Simulation summary

compound & symmetry & case & functional & remark & result \\
\hline
Cu$_4$ZrS$_4$ & I-42m & - & TPSS & - & calculated E$_{gap}$ 1.72 eV \\
NbCo$_2$Si & Fm-3m & - & PBEsol & - & net magnetization 0.41 μ_B/atom \\
MgCd$_2$Te$_3$ & Cm & ordered variant in Cm & PET-OMat-S (machine-learned potential) & - & relative energy vs. Cc ordering 0.311 meV/atom \\
FeCo$_2$S$_4$ & C2/m & - & r²SCAN & doubtful: it relaxed to a cell whose proportions differ from the given one's by over 8% & net magnetization 0.49 μ_B/atom \\
IrAlO$_4$ & Pmmm & Pmmm ordering, 0% unlike pairs & HSEsol & - & net magnetization 0.12 μ_B/atom \\
Ruddlesden-Popper Sr2TiO4 & I4/mmm & +3% shear strain between [110] and [001] & PBEsol & doubtful & average electron effective mass 0.59 m_e \\
Rb$_2$MnCl$_6$ & Fm-3m & parallel spins & LDA & - & net magnetization 0.33 μ_B/atom \\
Sc$_3$TaCo$_4$ & P4/mmm & (001) biaxial strain, ε = +2% & OFR2 & - & calculated E$_{gap}$ 0.00 eV \\
Gd$_2$CN$_2$O$_2$ & P-3m1 & - & HSE06+BSE & doubtful & binding energy of the first direct exciton 0.679 eV; index of refraction at 589 nm (excitons included) 2.058 \\
TiPt$_2$S$_6$ & R-3 & P = 1.5 GPa & rev-vdW-DF2 & - & average electron effective mass 1.18 m_e \\
K3Mg2F7 & I4/mmm & -3% biaxial strain in the (001) plane & HSE06 & - & calculated E$_{gap}$ 9.31 eV \\
TaVPd & P4mm & P = 3 GPa & PBEsol & - & mean density of states in a window of roughly ±0.2 eV centred on E$_F$ 0.889 states/eV per atom \\
Cu$_2$PtNiAl$_4$ & Fmm2 & - & HSE06 & - & calculated E$_{gap}$ 0.00 eV \\
Sn$_2$Zr$_2$O & P4/mmm & - & PBEsol & without LO-TO splitting & ω$_{max}$(Γ) 446 1/cm \\
ErSeBr & Pmmn & - & LDA & not the ground state & net magnetization 0.99 μ_B/atom \\
C$_{10}$H$_6$Tl$_2$F$_4$N$_4$ & C2/m & P = 3 GPa & PBEsol+D3(BJ) & doubtful & harmonic average of the effective mass of holes over crystal directions 2.049 m_e \\